Calculated properties

Q: What does GGA-PBEsol give for a neutral Mn-site vacancy (V_Mn) in potassium manganese trichloride in P-1 (simulation box of 30 atoms)?
A: The total magnetic moment per cell is 3 Bohr magnetons and the maximum site-projected spin moment is 4.167 Bohr magnetons.